At the transition-state theory on PBEsol level, an isolated Ru adatom on Cu(100) whose top layer contains Co at a fraction of 1/4 (remark: not checked against measurements; a lower route may have been missed; the added element's arrangement is assumed) shows a hop frequency per pathway in the easiest direction at 25 °C of 2e-14 s⁻¹, a hop frequency per pathway in the easiest direction at 100 °C of 4e-09 s⁻¹, a hop frequency per pathway in the easiest direction at 250 °C of 0.0043 s⁻¹ and a hop frequency per pathway in the easiest direction at 400 °C of 9.4 s⁻¹.